Computed values

Cu4Cd2Si2TeSe7 [Cm] by PET-MAD-S 1.6 (machine-learned potential) -> transverse acoustic velocity v$_{T}$ in polycrystalline form 1.871 km/s, θ$_{D}$ from the mean sound velocity 218.5 K
La3Au3As2PH3 [R3] by PET-OMat-S+D3(BJ) (machine-learned potential) -> transverse acoustic velocity v$_{T}$ in polycrystalline form 2.229 km/s, θ$_{D}$ from the mean sound velocity 283.0 K
LaYMo$_{2}$N$_{6}$ [Pm] by PET-OMAD-S (machine-learned potential) -> transverse acoustic velocity v$_{T}$ in polycrystalline form 2.916 km/s, θ$_{D}$ from the mean sound velocity 386.7 K
NaLiAl$_{2}$Se$_{4}$ [I$\bar{4}$] by PET-OMAD-S+D3(BJ) (machine-learned potential) (remark: doubtful: it relaxed to a cell whose proportions differ from the given one's by over 8%) -> transverse acoustic velocity v$_{T}$ in polycrystalline form 1.428 km/s, θ$_{D}$ from the mean sound velocity 168.5 K
Ag$_{2}$CdSiS$_{3}$Se [Cm] by DFT-PBEsol -> transverse acoustic velocity v$_{T}$ in polycrystalline form 1.881 km/s, θ$_{D}$ from the mean sound velocity 224.4 K
FeCoPd$_{2}$AsP [I2$_{1}$2$_{1}$2$_{1}$] by DFT (r2SCAN) -> transverse acoustic velocity v$_{T}$ in polycrystalline form 2.369 km/s, θ$_{D}$ from the mean sound velocity 336.3 K
Zr3Co3ZnHg2 [Amm2] by MACE-MPA-0 (machine-learned potential) -> transverse acoustic velocity v$_{T}$ in polycrystalline form 2.083 km/s, θ$_{D}$ from the mean sound velocity 271.1 K
Zr$_{4}$Zn$_{6}$Al$_{3}$Sn$_{3}$ [Fmmm] by SevenNet-l3i5 (machine-learned potential) -> transverse acoustic velocity v$_{T}$ in polycrystalline form 2.064 km/s, θ$_{D}$ from the mean sound velocity 262.5 K
ZnHg$_{2}$Se$_{2}$Te [P1] by Stillinger-Weber (force field) -> transverse acoustic velocity v$_{T}$ in polycrystalline form 1.689 km/s, θ$_{D}$ from the mean sound velocity 185.6 K
Pt$_{4}$BiSb$_{3}$Se$_{4}$ [Cm] by PET-MAD-S 1.6 (machine-learned potential) -> transverse acoustic velocity v$_{T}$ in polycrystalline form 1.541 km/s, θ$_{D}$ from the mean sound velocity 182.0 K
Cd2MgZn3S6 [Pm] by PET-OMAD-S (machine-learned potential) -> transverse acoustic velocity v$_{T}$ in polycrystalline form 2.335 km/s, θ$_{D}$ from the mean sound velocity 280.7 K
Fe$_{6}$InGaB [P$\bar{6}$] by DFT-PBEsol -> transverse acoustic velocity v$_{T}$ in polycrystalline form 2.660 km/s, θ$_{D}$ from the mean sound velocity 388.9 K
AuCu$_{3}$ [Pmmm] by DFT-PBEsol -> transverse acoustic velocity v$_{T}$ in polycrystalline form 1.905 km/s, θ$_{D}$ from the mean sound velocity 273.2 K; vs experimental value: AuCu3 (Pm-3m): Debye temperature 284 K
LaY2Ni2Au2 [P-1] by MACE-MPA-0 (machine-learned potential) -> transverse acoustic velocity v$_{T}$ in polycrystalline form 1.633 km/s, θ$_{D}$ from the mean sound velocity 193.9 K
Au$_{3}$Zn$_{7}$Cu [Cm] by PET-OMat-S (machine-learned potential) -> transverse acoustic velocity v$_{T}$ in polycrystalline form 1.438 km/s, θ$_{D}$ from the mean sound velocity 195.4 K
Sr$_{8}$S$_{2}$TeSe$_{5}$ [Immm] by MACE-MPA-0+D3(BJ) (machine-learned potential) -> transverse acoustic velocity v$_{T}$ in polycrystalline form 2.593 km/s, θ$_{D}$ from the mean sound velocity 275.1 K
MgBeZn$_{2}$Te$_{4}$ [Pm] by PET-MAD-S 1.6 (machine-learned potential) -> transverse acoustic velocity v$_{T}$ in polycrystalline form 2.127 km/s, θ$_{D}$ from the mean sound velocity 232.2 K
Sr$_{2}$CoPtO$_{6}$ [I4/m] by DFT-PBEsol -> transverse acoustic velocity v$_{T}$ in polycrystalline form 2.620 km/s, θ$_{D}$ from the mean sound velocity 386.0 K
VZn$_{2}$CdGa$_{3}$ [C2/m] by DFT-PBEsol -> transverse acoustic velocity v$_{T}$ in polycrystalline form 2.812 km/s, θ$_{D}$ from the mean sound velocity 366.4 K
GdPd2GaSi2 [Cmmm] by PET-OMat-S (machine-learned potential) -> transverse acoustic velocity v$_{T}$ in polycrystalline form 2.530 km/s, θ$_{D}$ from the mean sound velocity 326.5 K
BaSrMgAs2 [Cmc21] by DFT-PBEsol -> transverse acoustic velocity v$_{T}$ in polycrystalline form 2.365 km/s, θ$_{D}$ from the mean sound velocity 252.4 K
Y$_{4}$Au$_{4}$SiGe$_{3}$ [Cm] by DFT-PBEsol -> transverse acoustic velocity v$_{T}$ in polycrystalline form 2.374 km/s, θ$_{D}$ from the mean sound velocity 289.6 K
Lu$_{2}$SiGeO$_{7}$ [Cm] by SevenNet-0 (machine-learned potential) -> transverse acoustic velocity v$_{T}$ in polycrystalline form 2.981 km/s, θ$_{D}$ from the mean sound velocity 420.1 K
BaRa$_{3}$F$_{8}$ [Pm$\bar{3}$m] by DFT (r2SCAN) -> transverse acoustic velocity v$_{T}$ in polycrystalline form 1.909 km/s, θ$_{D}$ from the mean sound velocity 229.9 K